DFT results

crystal & space group & method & theoretical smallest direct gap [eV] & theoretical E_gap with SO coupling [eV] \\
\hline
CsMnTe3Y & No. 63 & HSE06 hybrid DFT & 2.31 & 2.05 \\